Simulation summary

* Ge5S7 in C2/m, #12: MACE-MPA-0 (machine-learned potential) shear modulus (VRH average) 8.59 GPa, Young's modulus E in the Hill approximation 20.38 GPa, ν_H 0.187, polycrystalline longitudinal elastic wave velocity v_l 2.462 km s⁻¹, speed of sound (shear waves, polycrystal) 1.529 km s⁻¹, elastic-constant Debye temperature T_D 178.7 K
* manganese copper germanide (MnCu14Ge) in P4/mmm, #123: SevenNet-l3i5 (machine-learned potential) shear modulus (VRH average) 31.63 GPa, Young's modulus E in the Hill approximation 88.42 GPa, C11 203.0 GPa, C12 99.63 GPa, C13 132.2 GPa, C33 163.3 GPa
* zirconium hafnium tin sulfide (ZrHfSnS6) in P3m1, #156, in the ZrHfSnSe6 lattice: rev-vdW-DF2 shear modulus (VRH average) 15.27 GPa, Young's modulus E in the Hill approximation 34.35 GPa, C11 98.04 GPa, C12 14.06 GPa, C13 -1.22 GPa
* AcOH in R-3m, #166: GAM shear modulus (VRH average) 38.11 GPa, Young's modulus E in the Hill approximation 96.77 GPa, C11 135.7 GPa, C12 52.81 GPa, C13 37.80 GPa
* InAl2Ga2Sb5 in P1: PET-OMat-S (machine-learned potential) shear modulus (VRH average) 25.01 GPa, Young's modulus E in the Hill approximation 62.92 GPa, max. Γ phonon freq. (computed cell) 301.9 cm-1, configurational energy (Imm2 ordering taken as zero) -0.122 meV atom⁻¹, ν_H 0.258, empirical-model Hv 3.776 GPa
* AlB4N5 in I-4, #82: PBEsol shear modulus (VRH average) 268.6 GPa, Young's modulus E in the Hill approximation 635.0 GPa, C11 646.5 GPa, C12 145.8 GPa, C13 198.8 GPa
* ZnHg3Se2Te2 in Cmm2, #35: PET-MAD-S 1.6+D3(BJ) (machine-learned potential) shear modulus (VRH average) 15.89 GPa, Young's modulus E in the Hill approximation 42.83 GPa, ν_H 0.348, polycrystalline longitudinal elastic wave velocity v_l 3.023 km s⁻¹, speed of sound (shear waves, polycrystal) 1.459 km s⁻¹, elastic-constant Debye temperature T_D 157.1 K
* WMnPd4 intermetallic in P4/mmm, #123: PET-OMat-S (machine-learned potential) (remark: not the ground state) shear modulus (VRH average) 59.40 GPa, Young's modulus E in the Hill approximation 152.3 GPa, C11 223.5 GPa, C12 19.07 GPa, C13 97.58 GPa, C33 176.2 GPa
* Pt2RhCo4Ni intermetallic in P4/mmm, #123: PBEsol shear modulus (VRH average) 121.3 GPa, Young's modulus E in the Hill approximation 311.8 GPa, C11 353.1 GPa, C12 201.8 GPa, C13 182.7 GPa, C33 339.6 GPa
* Sc2ZrNiCu2Ga3 in Cm: SevenNet-0 (machine-learned potential) shear modulus (VRH average) 17.61 GPa, Young's modulus E in the Hill approximation 50.04 GPa, max. Γ phonon freq. (computed cell) 209.0 cm-1, configurational energy (Amm2 ordering taken as zero) 0.444 meV atom⁻¹, ν_H 0.421, polycrystalline longitudinal elastic wave velocity v_l 4.436 km s⁻¹
* lanthanum yttrium copper oxide (LaYCu2O4) in P-3m1, #164: WC shear modulus (VRH average) 26.16 GPa, Young's modulus E in the Hill approximation 72.99 GPa, C11 168.1 GPa, C12 72.33 GPa, C13 86.61 GPa
* Pb2MgSbBi in Cmc2_1, #36: GAM (remark: doubtful: it relaxed to a cell whose proportions differ from the given one's by over 8%) shear modulus (VRH average) 9.58 GPa, Young's modulus E in the Hill approximation 24.58 GPa, ν_H 0.283, polycrystalline longitudinal elastic wave velocity v_l 2.017 km s⁻¹, speed of sound (shear waves, polycrystal) 1.110 km s⁻¹, elastic-constant Debye temperature T_D 115.0 K
* Ti5Pt intermetallic in Cmmm, #65: PET-MAD-S 1.6 (machine-learned potential) shear modulus (VRH average) 37.97 GPa, Young's modulus E in the Hill approximation 103.2 GPa, ν_H 0.359, polycrystalline longitudinal elastic wave velocity v_l 4.878 km s⁻¹, speed of sound (shear waves, polycrystal) 2.288 km s⁻¹, elastic-constant Debye temperature T_D 300.7 K
* vacancy-ordered double perovskite Cs2TeI6: PBEsol shear modulus (VRH average) 5.98 GPa, Young's modulus E in the Hill approximation 15.35 GPa, C11 17.26 GPa, C12 8.99 GPa, C44 7.67 GPa
* titanium tantalum vanadium germanide (Ti2TaVGe2) in Immm, #71: MACE-MPA-0 (machine-learned potential) shear modulus (VRH average) 68.49 GPa, Young's modulus E in the Hill approximation 178.2 GPa, ν_H 0.301, polycrystalline longitudinal elastic wave velocity v_l 5.435 km s⁻¹, speed of sound (shear waves, polycrystal) 2.900 km s⁻¹, elastic-constant Debye temperature T_D 382.2 K
* Y2Cd3Si2 in C2/m: PET-OMat-S (machine-learned potential) shear modulus (VRH average) 33.83 GPa, Young's modulus E in the Hill approximation 86.61 GPa, ν_H 0.280, polycrystalline longitudinal elastic wave velocity v_l 4.222 km s⁻¹, speed of sound (shear waves, polycrystal) 2.333 km s⁻¹, elastic-constant Debye temperature T_D 277.0 K
* Hf2RhCu3Al2 intermetallic in P3m1, #156: PET-OMat-S (machine-learned potential) shear modulus (VRH average) 61.51 GPa, Young's modulus E in the Hill approximation 160.5 GPa, C11 220.6 GPa, C12 104.7 GPa, C13 86.00 GPa, C33 240.6 GPa
* LaW2Si2C in P4/mmm, #123: MACE-MPA-0 (machine-learned potential) shear modulus (VRH average) 88.68 GPa, Young's modulus E in the Hill approximation 229.6 GPa, C11 361.2 GPa, C12 149.5 GPa, C13 103.2 GPa, C33 271.9 GPa
* Pd3Ag2Pb intermetallic in Cmmm, #65: PET-OMat-S (machine-learned potential) shear modulus (VRH average) 36.40 GPa, Young's modulus E in the Hill approximation 98.41 GPa, ν_H 0.352, polycrystalline longitudinal elastic wave velocity v_l 3.690 km s⁻¹, speed of sound (shear waves, polycrystal) 1.764 km s⁻¹, elastic-constant Debye temperature T_D 227.2 K
* gallium aluminum telluride (GaAl2Te3) in C2/m, #12: SevenNet-0+D3(BJ) (machine-learned potential) shear modulus (VRH average) 9.27 GPa, Young's modulus E in the Hill approximation 23.71 GPa, ν_H 0.278
* LaAg2Al2 intermetallic in I4/mmm, #139: PET-MAD-S 1.6 (machine-learned potential) (remark: doubtful: it relaxed to a cell whose proportions differ from the given one's by over 8%) shear modulus (VRH average) 27.01 GPa, Young's modulus E in the Hill approximation 72.43 GPa, C11 103.9 GPa, C12 51.15 GPa, C13 70.11 GPa, C33 93.55 GPa
* Ag7Cd intermetallic in Fm-3m, #225: r2SCAN (remark: doubtful) shear modulus (VRH average) 18.11 GPa, Young's modulus E in the Hill approximation 51.22 GPa, C11 110.5 GPa, C44 30.51 GPa, ν_H 0.414, polycrystalline longitudinal elastic wave velocity v_l 3.477 km s⁻¹
* BaBi2 intermetallic in C2/m, #12: PBEsol shear modulus (VRH average) 12.71 GPa, Young's modulus E in the Hill approximation 33.65 GPa, relative total energy (P21/m phase taken as zero) 66.19 meV atom⁻¹, ν_H 0.324, polycrystalline longitudinal elastic wave velocity v_l 2.458 km s⁻¹, speed of sound (shear waves, polycrystal) 1.254 km s⁻¹
* CdLaCuAsP in Cm, #8: PET-OMAD-S (machine-learned potential) shear modulus (VRH average) 14.19 GPa, Young's modulus E in the Hill approximation 39.59 GPa, ν_H 0.395, polycrystalline longitudinal elastic wave velocity v_l 3.542 km s⁻¹, speed of sound (shear waves, polycrystal) 1.476 km s⁻¹, elastic-constant Debye temperature T_D 178.9 K